Formula & Space group & System & Functional & Result & expt. \\
\hline
Si2CGe & R3m, rhombohedral & - & GGA-PBE & unit-cell edge length a 3.433 Å; unit cell dimension c 17.99 Å; density ρ 3.822 g cm⁻³; mean distance to the closest neighbouring atom 2.043 Å & - \\
ScGe2SbTe5 & P3m1, trigonal & -3% equibiaxial strain in (0001) & rev-vdW-DF2 & unit-cell edge length a 4.087 Å; unit cell dimension c 17.47 Å; density ρ 6.241 g cm⁻³; mean distance to the closest neighbouring atom 2.901 Å; distance from tellurium to the closest atom in its first coordination shell 2.862 Å; longest Te bond length in the first coordination shell 3.254 Å & - \\
Fe2Li7CsO6 & C2/m, monoclinic & - & PBE+U & unit-cell edge length a 9.999 Å; unit-cell parameter b 3.654 Å; unit cell dimension c 11.78 Å; conventional unit cell angle β 90.30 deg & - \\
GeSi2N4 & Pm & +2% biaxial strain in the (001) plane & GGA-PBE & unit-cell edge length a 7.941 Å; unit-cell parameter b 3.044 Å; unit cell dimension c 7.770 Å; density ρ 3.794 g cm⁻³; mean distance to the closest neighbouring atom 1.767 Å; distance from silicon to the closest atom in its first coordination shell 1.739 Å & - \\
Sn3SeTe2 & P-3m1, trigonal & 1 GPa & GGA-PBE & unit-cell edge length a 4.410 Å; unit cell dimension c 10.78 Å; density ρ 6.318 g cm⁻³; mean distance to the closest neighbouring atom 3.094 Å; mean Sn-site bond distance (CN = 6) 3.117 Å & - \\
VFeSr2O6 & P4/mmm, tetragonal & - & GGA-PBEsol & unit-cell edge length a 3.812 Å; unit cell dimension c 7.600 Å; density ρ 5.685 g cm⁻³; mean distance to the closest neighbouring atom 2.037 Å & - \\
PtRh & P4/mmm, tetragonal & -1.6% equibiaxial strain in (110) & GGA-PBEsol & unit-cell edge length a 2.725 Å; unit cell dimension c 3.781 Å; density ρ 17.63 g cm⁻³; mean distance to the closest neighbouring atom 2.676 Å; distance from rhodium to the closest atom in its first coordination shell 2.676 Å; longest Rh bond length in the first coordination shell 2.725 Å & - \\
Pt3NiGe2Si2 & Pm & +1.2% biaxial strain in the (001) plane & GGA-PBE & unit-cell edge length a 5.728 Å; unit-cell parameter b 3.637 Å; unit cell dimension c 5.969 Å; density ρ 11.29 g cm⁻³; mean distance to the closest neighbouring atom 2.438 Å; distance from nickel to the closest atom in its first coordination shell 2.381 Å & - \\
FePt2Ni9 & P4/mmm & +1% biaxial strain in the (110) plane & GGA-PBEsol & unit-cell edge length a 3.571 Å; unit cell dimension c 10.78 Å; density ρ 11.77 g cm⁻³; mean distance to the closest neighbouring atom 2.484 Å; distance from platinum to the closest atom in its first coordination shell 2.504 Å; longest Pt bond length in the first coordination shell 2.587 Å & - \\
ordered Ge0.3Si0.7 & Imm2, orthorhombic & +1.5% equibiaxial strain in (001) & r²SCAN & unit-cell edge length a 3.954 Å; unit-cell parameter b 19.74 Å; unit cell dimension c 5.440 Å; density ρ 3.241 g cm⁻³; mean distance to the closest neighbouring atom 2.380 Å; distance from germanium to the closest atom in its first coordination shell 2.410 Å & - \\
GeBi2Sb2Te7 & P3m1 & - & rVV10 & unit-cell edge length a 4.418 Å; unit cell dimension c 24.09 Å; density ρ 6.636 g cm⁻³; mean distance to the closest neighbouring atom 3.095 Å & - \\
PtNi2Ru5 & Pm, monoclinic & 6 GPa & GGA-PBEsol & unit-cell edge length a 4.564 Å; unit-cell parameter b 4.196 Å; unit cell dimension c 5.278 Å; density ρ 13.44 g cm⁻³; mean distance to the closest neighbouring atom 2.560 Å & - \\
ordered Ga0.5Al0.5Sb & P3m1, trigonal & - & GGA-PBEsol & unit-cell edge length a 4.329 Å; unit cell dimension c 7.136 Å; density ρ 4.877 g cm⁻³; mean distance to the closest neighbouring atom 2.656 Å & - \\
ordered W0.5Mo0.5N & P-3m1, trigonal & 16 GPa & GGA-PBE & unit-cell edge length a 2.812 Å; unit cell dimension c 5.690 Å; density ρ 13.12 g cm⁻³; mean distance to the closest neighbouring atom 2.157 Å; distance from molybdenum to the closest atom in its first coordination shell 2.162 Å; longest Mo bond length in the first coordination shell 2.162 Å & - \\
SnCdO3 & R32, rhombohedral & +3% equibiaxial strain in (11-20) & GGA-PBE & unit-cell edge length a 5.714 Å; unit cell dimension c 15.02 Å; density ρ 6.758 g cm⁻³; mean distance to the closest neighbouring atom 2.134 Å; distance from cadmium to the closest atom in its first coordination shell 2.213 Å; longest Cd bond length in the first coordination shell 2.245 Å & unstrained SnCdO3 (perovskite type, Pnma): density 7.615 g/cm³ (X-ray cell volume) \\
NiPtGe & Pm, monoclinic & -0.8% equibiaxial strain in (010) & GGA-PBE & unit-cell edge length a 6.445 Å; unit-cell parameter b 3.682 Å; unit cell dimension c 7.283 Å; density ρ 12.55 g cm⁻³; mean distance to the closest neighbouring atom 2.393 Å; distance from germanium to the closest atom in its first coordination shell 2.288 Å & - \\